Relaxed structures from a DFT study of SiH3CH3 adsorbed on Si-terminated CoSi2(111) precovered with 5.4 Co per nm²

They can include metastable forms and reference structures, such as a clean host or a free molecule. Learned potentials proposed many of the starting structures, and made any amorphous part.

A slab (CCo42H6Si73), relaxed in rev-vdW-DF2 with the first 54 atoms held:
122
Lattice="11.3475 0 0 -5.6737 9.8272 0 0 0 27.5" pbc="T T F"
Si 0 2.184 6
Si 3.783 2.184 6
Si 7.565 2.184 6
Si -1.891 5.46 6
Si 1.891 5.46 6
Si 5.674 5.46 6
Si -3.782 8.735 6
Si 0 8.735 6
Si 3.783 8.735 6
Co 1.891 1.092 6.772
Co 5.674 1.092 6.772
Co 9.456 1.092 6.772
Co 0 4.368 6.772
Co 3.783 4.368 6.772
Co 7.565 4.368 6.772
Co -1.891 7.643 6.772
Co 1.891 7.643 6.772
Co 5.674 7.643 6.772
Si 0 0 7.544
Si 3.783 0 7.544
Si 7.565 0 7.544
Si -1.891 3.276 7.544
Si 1.891 3.276 7.544
Si 5.674 3.276 7.544
Si -3.783 6.552 7.544
Si 0 6.552 7.544
Si 3.783 6.552 7.544
Si 1.891 1.092 9.088
Si 5.674 1.092 9.088
Si 9.456 1.092 9.088
Si 0 4.368 9.088
Si 3.783 4.368 9.088
Si 7.565 4.368 9.088
Si -1.891 7.643 9.088
Si 1.891 7.643 9.088
Si 5.674 7.643 9.088
Co 0 0 9.861
Co 3.783 0 9.861
Co 7.565 0 9.861
Co -1.891 3.276 9.861
Co 1.891 3.276 9.861
Co 5.674 3.276 9.861
Co -3.783 6.552 9.861
Co 0 6.552 9.861
Co 3.783 6.552 9.861
Si 0 2.184 10.633
Si 3.783 2.184 10.633
Si 7.565 2.184 10.633
Si -1.891 5.46 10.633
Si 1.891 5.46 10.633
Si 5.674 5.46 10.633
Si -3.782 8.735 10.633
Si 0 8.735 10.633
Si 3.783 8.735 10.633
Si 7.583 0 12.178
Si 1.913 3.249 12.169
Si -1.872 3.268 12.192
Si 5.7 3.267 12.195
Si -3.757 6.534 12.194
Si 0.019 6.537 12.18
Si 3.815 6.53 12.174
Si -5.648 9.814 12.167
Si -1.881 9.822 12.175
Co 1.913 5.421 12.927
Co -0.006 8.74 12.929
Co 3.81 8.729 12.923
Co 0.02 2.166 12.951
Co 3.797 2.17 12.954
Co 7.588 2.178 12.971
Co -1.868 5.448 12.97
Co 5.699 5.449 12.973
Co -3.765 8.729 12.953
Si 1.901 7.633 13.671
Si 1.907 1.081 13.754
Si 5.699 1.094 13.756
Si 9.465 1.081 13.751
Si 0.009 4.359 13.756
Si 3.811 4.362 13.755
Si 7.587 4.36 13.756
Si -1.88 7.624 13.76
Si 5.686 7.63 13.751
Si 0.055 2.162 15.181
Si 3.772 2.16 15.192
Si 1.903 5.48 15.168
Si 0.034 8.712 15.174
Si 3.779 8.713 15.168
Si -3.756 8.762 15.189
Si 7.61 2.146 15.287
Si -1.835 5.461 15.289
Si 5.682 5.477 15.287
Co 1.901 7.634 15.942
Co 9.524 1.026 16.081
Co 1.926 1.093 16.092
Co 5.701 1.069 16.081
Co 0.068 4.352 16.089
Co 3.775 4.372 16.085
Co 7.602 4.364 16.074
Co -1.857 7.651 16.093
Co 5.669 7.693 16.082
Si 7.582 0.054 16.807
Si -1.878 3.262 16.769
Si 5.735 3.293 16.777
Si -0.011 6.515 16.802
Si 3.856 6.509 16.798
Si 7.573 6.528 16.78
Si -1.823 9.798 17.136
Si 1.919 3.345 17.227
Co 0.018 2.145 17.378
Co 3.849 2.205 17.395
Co -3.793 8.726 17.387
Si 5.531 9.723 17.444
Co 1.935 5.58 17.509
Co 3.615 8.614 17.499
Co 0.096 8.691 17.467
H 4.334 9.091 18.774
H 1.743 5.821 19.05
Si 2.372 7.412 19.024
H -0.021 8.72 19.271
C 0.865 8.277 19.828
H 3.215 7.093 20.229
H 1.254 9.132 20.402
H 0.383 7.567 20.519

A slab (CCo42H6Si73), relaxed in rev-vdW-DF2 with the first 54 atoms held:
122
Lattice="11.3475 0 0 -5.6737 9.8272 0 0 0 27.5" pbc="T T F"
Si 0 2.184 6
Si 3.783 2.184 6
Si 7.565 2.184 6
Si -1.891 5.46 6
Si 1.891 5.46 6
Si 5.674 5.46 6
Si -3.782 8.735 6
Si 0 8.735 6
Si 3.783 8.735 6
Co 1.891 1.092 6.772
Co 5.674 1.092 6.772
Co 9.456 1.092 6.772
Co 0 4.368 6.772
Co 3.783 4.368 6.772
Co 7.565 4.368 6.772
Co -1.891 7.643 6.772
Co 1.891 7.643 6.772
Co 5.674 7.643 6.772
Si 0 0 7.544
Si 3.783 0 7.544
Si 7.565 0 7.544
Si -1.891 3.276 7.544
Si 1.891 3.276 7.544
Si 5.674 3.276 7.544
Si -3.783 6.552 7.544
Si 0 6.552 7.544
Si 3.783 6.552 7.544
Si 1.891 1.092 9.088
Si 5.674 1.092 9.088
Si 9.456 1.092 9.088
Si 0 4.368 9.088
Si 3.783 4.368 9.088
Si 7.565 4.368 9.088
Si -1.891 7.643 9.088
Si 1.891 7.643 9.088
Si 5.674 7.643 9.088
Co 0 0 9.861
Co 3.783 0 9.861
Co 7.565 0 9.861
Co -1.891 3.276 9.861
Co 1.891 3.276 9.861
Co 5.674 3.276 9.861
Co -3.783 6.552 9.861
Co 0 6.552 9.861
Co 3.783 6.552 9.861
Si 0 2.184 10.633
Si 3.783 2.184 10.633
Si 7.565 2.184 10.633
Si -1.891 5.46 10.633
Si 1.891 5.46 10.633
Si 5.674 5.46 10.633
Si -3.782 8.735 10.633
Si 0 8.735 10.633
Si 3.783 8.735 10.633
Si -1.874 3.266 12.194
Si 1.914 3.258 12.166
Si 5.7 3.265 12.194
Si -3.761 6.536 12.195
Si 0.01 6.534 12.174
Si 3.817 6.536 12.174
Si -5.636 9.822 12.17
Si -1.881 9.819 12.171
Si 1.915 9.818 12.177
Co 1.912 5.435 12.921
Co -0.004 8.734 12.928
Co 3.83 8.737 12.927
Co 0.026 2.174 12.953
Co 3.797 2.171 12.953
Co 7.583 2.172 12.971
Co -1.876 5.448 12.974
Co 5.695 5.447 12.973
Co -3.76 8.729 12.961
Si 1.909 7.636 13.668
Si 1.908 1.083 13.758
Si 5.695 1.088 13.758
Si 9.467 1.091 13.756
Si 0.012 4.365 13.752
Si 3.803 4.364 13.751
Si 7.581 4.356 13.755
Si -1.875 7.624 13.764
Si 5.695 7.623 13.762
Si 0.049 2.142 15.188
Si 3.772 2.15 15.186
Si 1.912 5.47 15.161
Si 0.055 8.714 15.169
Si 3.772 8.714 15.165
Si -3.767 8.758 15.2
Si 7.583 2.142 15.287
Si -1.837 5.449 15.288
Si 5.658 5.448 15.29
Co 1.917 7.635 15.942
Co 5.672 1.046 16.091
Co 9.494 1.047 16.087
Co 1.912 1.063 16.101
Co 0.079 4.343 16.079
Co 3.744 4.344 16.081
Co 7.587 4.346 16.073
Co 5.661 7.649 16.1
Co -1.837 7.653 16.1
Si 7.584 0.035 16.776
Si -1.88 3.277 16.77
Si 5.698 3.279 16.774
Si -0.052 6.496 16.839
Si 3.877 6.497 16.849
Si 7.582 6.501 16.773
Si -1.798 9.767 17.242
Si 5.636 9.776 17.199
Co 0.027 2.193 17.384
Co 3.788 2.184 17.381
Si 1.91 3.437 17.444
Co -3.756 8.678 17.401
Co 1.912 5.645 17.46
Co 0.139 8.636 17.508
Co 3.696 8.649 17.504
H 1.917 4.765 18.74
Si 1.913 7.566 18.739
H 0.605 8.672 19.012
H 3.218 8.661 19.007
C 1.918 7.147 20.59
H 1.029 6.545 20.824
H 2.816 6.557 20.822
H 1.914 8.056 21.208

A slab (CCo42H6Si73), relaxed in rev-vdW-DF2 with the first 54 atoms held:
122
Lattice="11.3475 0 0 -5.6737 9.8272 0 0 0 27.5" pbc="T T F"
Si 0 2.184 6
Si 3.783 2.184 6
Si 7.565 2.184 6
Si -1.891 5.46 6
Si 1.891 5.46 6
Si 5.674 5.46 6
Si -3.782 8.735 6
Si 0 8.735 6
Si 3.783 8.735 6
Co 1.891 1.092 6.772
Co 5.674 1.092 6.772
Co 9.456 1.092 6.772
Co 0 4.368 6.772
Co 3.783 4.368 6.772
Co 7.565 4.368 6.772
Co -1.891 7.643 6.772
Co 1.891 7.643 6.772
Co 5.674 7.643 6.772
Si 0 0 7.544
Si 3.783 0 7.544
Si 7.565 0 7.544
Si -1.891 3.276 7.544
Si 1.891 3.276 7.544
Si 5.674 3.276 7.544
Si -3.783 6.552 7.544
Si 0 6.552 7.544
Si 3.783 6.552 7.544
Si 1.891 1.092 9.088
Si 5.674 1.092 9.088
Si 9.456 1.092 9.088
Si 0 4.368 9.088
Si 3.783 4.368 9.088
Si 7.565 4.368 9.088
Si -1.891 7.643 9.088
Si 1.891 7.643 9.088
Si 5.674 7.643 9.088
Co 0 0 9.861
Co 3.783 0 9.861
Co 7.565 0 9.861
Co -1.891 3.276 9.861
Co 1.891 3.276 9.861
Co 5.674 3.276 9.861
Co -3.783 6.552 9.861
Co 0 6.552 9.861
Co 3.783 6.552 9.861
Si 0 2.184 10.633
Si 3.783 2.184 10.633
Si 7.565 2.184 10.633
Si -1.891 5.46 10.633
Si 1.891 5.46 10.633
Si 5.674 5.46 10.633
Si -3.782 8.735 10.633
Si 0 8.735 10.633
Si 3.783 8.735 10.633
Si 7.586 0 12.174
Si 1.915 3.247 12.17
Si -1.873 3.266 12.194
Si 5.697 3.264 12.195
Si -3.76 6.535 12.194
Si 0.02 6.537 12.177
Si 3.813 6.529 12.174
Si -5.646 9.817 12.166
Si -1.878 9.822 12.171
Co 1.914 5.419 12.928
Co 0 8.739 12.928
Co 3.814 8.73 12.922
Co 0.022 2.167 12.954
Co 3.799 2.168 12.963
Co 7.583 2.176 12.972
Co 5.695 5.447 12.972
Co -1.871 5.451 12.969
Co -3.764 8.73 12.953
Si 1.907 7.633 13.67
Si 1.907 1.082 13.761
Si 5.699 1.088 13.764
Si 9.465 1.083 13.751
Si 0.007 4.36 13.756
Si 3.811 4.361 13.762
Si 7.584 4.36 13.753
Si -1.876 7.627 13.757
Si 5.688 7.628 13.75
Si 0.061 2.165 15.188
Si 3.77 2.159 15.202
Si 1.907 5.481 15.165
Si 0.048 8.699 15.169
Si 3.784 8.712 15.161
Si -3.757 8.761 15.187
Si 7.602 2.142 15.287
Si -1.846 5.466 15.285
Si 5.676 5.48 15.288
Co 1.913 7.626 15.948
Co 5.695 1.042 16.1
Co 9.518 1.038 16.078
Co 1.926 1.088 16.107
Co 0.058 4.361 16.086
Co 3.773 4.378 16.1
Co 7.595 4.36 16.069
Co -1.851 7.668 16.09
Co 5.676 7.688 16.079
Si 7.588 0.071 16.842
Si 5.73 3.288 16.774
Si 9.459 3.269 16.768
Si -0.021 6.518 16.78
Si 7.576 6.525 16.772
Si 3.875 6.499 16.852
Si 1.918 3.329 17.191
Si -1.799 9.781 17.234
Co 0 2.161 17.385
Co 3.851 2.194 17.401
Co -3.779 8.723 17.381
Si 5.552 9.736 17.438
Co 1.922 5.574 17.504
Co 3.642 8.631 17.457
Co 0.15 8.668 17.506
Si 1.973 7.67 18.729
H 4.401 9.072 18.739
H 1.68 5.995 19.005
H 0.362 8.243 19.007
C 2.339 7.886 20.578
H 3.304 7.413 20.811
H 2.408 8.96 20.804
H 1.554 7.433 21.201

A slab (CCo42H6Si73), relaxed in rev-vdW-DF2 with the first 54 atoms held:
122
Lattice="11.3475 0 0 -5.6737 9.8272 0 0 0 27.5" pbc="T T F"
Si 0 2.184 6
Si 3.783 2.184 6
Si 7.565 2.184 6
Si -1.891 5.46 6
Si 1.891 5.46 6
Si 5.674 5.46 6
Si -3.782 8.735 6
Si 0 8.735 6
Si 3.783 8.735 6
Co 1.891 1.092 6.772
Co 5.674 1.092 6.772
Co 9.456 1.092 6.772
Co 0 4.368 6.772
Co 3.783 4.368 6.772
Co 7.565 4.368 6.772
Co -1.891 7.643 6.772
Co 1.891 7.643 6.772
Co 5.674 7.643 6.772
Si 0 0 7.544
Si 3.783 0 7.544
Si 7.565 0 7.544
Si -1.891 3.276 7.544
Si 1.891 3.276 7.544
Si 5.674 3.276 7.544
Si -3.783 6.552 7.544
Si 0 6.552 7.544
Si 3.783 6.552 7.544
Si 1.891 1.092 9.088
Si 5.674 1.092 9.088
Si 9.456 1.092 9.088
Si 0 4.368 9.088
Si 3.783 4.368 9.088
Si 7.565 4.368 9.088
Si -1.891 7.643 9.088
Si 1.891 7.643 9.088
Si 5.674 7.643 9.088
Co 0 0 9.861
Co 3.783 0 9.861
Co 7.565 0 9.861
Co -1.891 3.276 9.861
Co 1.891 3.276 9.861
Co 5.674 3.276 9.861
Co -3.783 6.552 9.861
Co 0 6.552 9.861
Co 3.783 6.552 9.861
Si 0 2.184 10.633
Si 3.783 2.184 10.633
Si 7.565 2.184 10.633
Si -1.891 5.46 10.633
Si 1.891 5.46 10.633
Si 5.674 5.46 10.633
Si -3.782 8.735 10.633
Si 0 8.735 10.633
Si 3.783 8.735 10.633
Si 7.588 0.001 12.174
Si 1.914 3.238 12.172
Si -1.874 3.268 12.195
Si 5.699 3.268 12.195
Si -3.762 6.533 12.19
Si 0.017 6.527 12.177
Si 3.81 6.529 12.177
Si -5.643 9.817 12.168
Si -1.875 9.816 12.169
Co 1.911 5.405 12.921
Co 0.005 8.729 12.923
Co 3.82 8.731 12.925
Co 0.02 2.167 12.954
Co 3.8 2.164 12.953
Co 7.584 2.179 12.974
Co -1.876 5.453 12.975
Co 5.694 5.452 12.975
Co -3.762 8.725 12.952
Si 1.907 7.625 13.657
Si 1.907 1.081 13.753
Si 5.697 1.083 13.752
Si 9.464 1.086 13.753
Si -0.002 4.356 13.761
Si 3.815 4.353 13.76
Si 7.581 4.362 13.759
Si -1.872 7.628 13.759
Si 5.689 7.628 13.759
Si 0.056 2.16 15.193
Si 3.766 2.159 15.193
Si 1.912 5.452 15.156
Si 0.038 8.707 15.172
Si 3.787 8.709 15.173
Si -3.765 8.758 15.181
Si 7.586 2.158 15.284
Si -1.851 5.48 15.294
Si 5.675 5.48 15.296
Co 1.913 7.606 15.912
Co 5.675 1.038 16.079
Co 9.5 1.038 16.081
Co 1.91 1.085 16.088
Co 0.031 4.364 16.096
Co 3.792 4.363 16.095
Co 7.589 4.368 16.078
Co -1.841 7.692 16.096
Co 5.663 7.693 16.099
Si 7.586 0.058 16.754
Si 5.723 3.277 16.785
Si 9.447 3.276 16.784
Si -3.765 6.543 16.78
Si -0.033 6.517 16.82
Si 3.857 6.514 16.825
Si 1.912 3.297 17.105
Si -1.718 9.735 17.342
Si 5.546 9.736 17.347
Co -0.02 2.159 17.396
Co 3.842 2.154 17.395
Co 1.911 5.524 17.418
Co -3.759 8.758 17.371
Co 0.242 8.633 17.541
Co 3.585 8.633 17.54
H 0.059 8.574 19.063
H 3.757 8.589 19.065
Si 1.911 8.4 19.176
H 1.911 5.833 19.397
C 1.912 6.729 20.073
H 1.909 9.453 20.243
H 1.015 6.625 20.702
H 2.811 6.624 20.7

A slab (CCo42H6Si73), relaxed in rev-vdW-DF2 with the first 54 atoms held:
122
Lattice="11.3475 0 0 -5.6737 9.8272 0 0 0 27.5" pbc="T T F"
Si 0 2.184 6
Si 3.783 2.184 6
Si 7.565 2.184 6
Si -1.891 5.46 6
Si 1.891 5.46 6
Si 5.674 5.46 6
Si -3.782 8.735 6
Si 0 8.735 6
Si 3.783 8.735 6
Co 1.891 1.092 6.772
Co 5.674 1.092 6.772
Co 9.456 1.092 6.772
Co 0 4.368 6.772
Co 3.783 4.368 6.772
Co 7.565 4.368 6.772
Co -1.891 7.643 6.772
Co 1.891 7.643 6.772
Co 5.674 7.643 6.772
Si 0 0 7.544
Si 3.783 0 7.544
Si 7.565 0 7.544
Si -1.891 3.276 7.544
Si 1.891 3.276 7.544
Si 5.674 3.276 7.544
Si -3.783 6.552 7.544
Si 0 6.552 7.544
Si 3.783 6.552 7.544
Si 1.891 1.092 9.088
Si 5.674 1.092 9.088
Si 9.456 1.092 9.088
Si 0 4.368 9.088
Si 3.783 4.368 9.088
Si 7.565 4.368 9.088
Si -1.891 7.643 9.088
Si 1.891 7.643 9.088
Si 5.674 7.643 9.088
Co 0 0 9.861
Co 3.783 0 9.861
Co 7.565 0 9.861
Co -1.891 3.276 9.861
Co 1.891 3.276 9.861
Co 5.674 3.276 9.861
Co -3.783 6.552 9.861
Co 0 6.552 9.861
Co 3.783 6.552 9.861
Si 0 2.184 10.633
Si 3.783 2.184 10.633
Si 7.565 2.184 10.633
Si -1.891 5.46 10.633
Si 1.891 5.46 10.633
Si 5.674 5.46 10.633
Si -3.782 8.735 10.633
Si 0 8.735 10.633
Si 3.783 8.735 10.633
Si 1.911 3.25 12.174
Si -1.872 3.27 12.191
Si 5.703 3.264 12.189
Si -3.757 6.529 12.19
Si 0.017 6.538 12.178
Si 3.808 6.528 12.18
Si -5.644 9.816 12.171
Si -1.878 9.818 12.173
Si 1.91 9.822 12.179
Co 3.807 2.173 12.947
Co 1.907 5.427 12.934
Co 0.004 8.733 12.936
Co 3.808 8.726 12.923
Co 0.019 2.172 12.954
Co 7.583 2.175 12.961
Co 5.695 5.441 12.96
Co -1.864 5.454 12.973
Co -3.761 8.719 12.95
Si 1.908 1.077 13.735
Si 9.467 1.094 13.75
Si 1.9 7.63 13.694
Si 5.696 7.619 13.743
Si 5.706 1.091 13.763
Si 0.002 4.355 13.77
Si 3.812 4.362 13.757
Si 7.59 4.361 13.768
Si -1.881 7.626 13.769
Si 3.763 8.699 15.143
Si 0.054 2.179 15.21
Si 3.797 2.164 15.176
Si 1.914 5.475 15.162
Si -3.773 8.734 15.203
Si 0.039 8.715 15.167
Si 7.591 2.163 15.281
Si 5.686 5.445 15.28
Si -1.852 5.465 15.3
Co 1.934 1.08 16.045
Co 1.901 7.626 15.996
Co 5.7 1.073 16.101
Co 9.49 1.071 16.07
Co 0.041 4.339 16.107
Co 3.791 4.363 16.088
Co 7.604 4.364 16.091
Co 5.68 7.627 16.061
Co -1.879 7.666 16.105
Si 7.588 0.058 16.844
Si -1.885 3.267 16.831
Si 5.758 3.304 16.82
Si -3.767 6.526 16.833
Si -0.037 6.507 16.857
Si 3.862 6.502 16.852
Si 5.666 9.761 16.915
Si 1.861 3.255 17.11
Si -1.865 9.804 17.14
Co 3.857 2.223 17.384
Co 1.92 5.493 17.39
Co 0.072 8.699 17.398
Co 3.737 8.686 17.373
Co 0.006 2.059 17.559
Co -3.788 8.759 17.556
H 0.315 2.347 19.026
Si 1.117 0.598 19.131
H -3.922 8.699 19.09
H 3.248 1.946 19.421
C 2.555 1.379 20.087
H 0.122 0.13 20.151
H 3.151 0.609 20.597
H 2.173 2.099 20.828
